PBEsol ΔSCF on HSE06 geometries gives a Si atom (bonded to 2 O at 1.62 to 1.63 Å and 2 C at 1.79 to 1.89 Å; 2.4 Å from the defect's centre; 0.1 Å into the amorphous SiO2 from the interface) at N on C's site with added H (charge 0; 2.1 Å into the 4H-SiC from the interface) in a stack of SiO2/4H-SiC(11-20) (remark: atoms' shifts narrowly missed their lab check; one small model of the interface; the frozen core made Si's shifts 12% too large in test molecules) a Si 2p chemical shift relative to the same atom in the absence of the defect of 0.38 eV, an initial-state term of ΔE_B(Si 2p) relative to the same atom in the defect-free model of 0.08 eV and a Si 2p chemical shift due to final-state effects, relative to the same atom in the defect-free system of 0.30 eV.
PBEsol ΔSCF on HSE06 geometries predicts that a Si atom (bonded to 1 O at 1.55 Å and 3 Si at 2.36 to 2.41 Å; 1.5 Å from the defect's centre; 0.7 Å into the Si from the interface) at an O dangling bond (backed by one Si) (charge -1; 0.8 Å into the amorphous SiO2 from the interface) in a stack of Si(111) with an overlayer of SiO2 (model 2) (remark: atoms' shifts narrowly missed their lab check; one small model of the interface; the frozen core made Si's shifts 12% too large in test molecules) has a ΔE_B(Si 2p) referenced to the mean E_B inside the Si without the defect of -0.77 eV, a Si 2p core-level shift in the initial-state approximation, relative to the average for atoms inside the silicon in the absence of the defect of -1.23 eV and a Si 2p final-state shift, referenced to the mean peak position in the interior of the pristine Si of 0.46 eV.
PBEsol ΔSCF on HSE06 geometries predicts that a Si atom (bonded to 3 O at 1.60 to 1.61 Å and 1 N at 1.73 Å; bonded to the added O; 0.8 Å into the amorphous SiO2 from the interface) at an N dangling bond (backed by two Si) with O in place of the N (charge 0; 0.1 Å into the amorphous SiO2 from the interface) in a stack of nitrided SiO2 on Si-lattice-matched strained Si0.75Ge0.25(110) (remark: atoms' shifts narrowly missed their lab check; one small model of the interface; the frozen core made Si's shifts 12% too large in test molecules; includes this model's interface dipole) has a Si 2p CLS vs. the mean BE in the defect-free Si0.75Ge0.25 interior of 2.57 eV, an initial-state Si 2p CLS vs. the mean line of the defect-free Si0.75Ge0.25 interior of 0.92 eV and a Si 2p CLS, final-state term (zero at the mean line inside defect-free Si0.75Ge0.25) of 1.65 eV.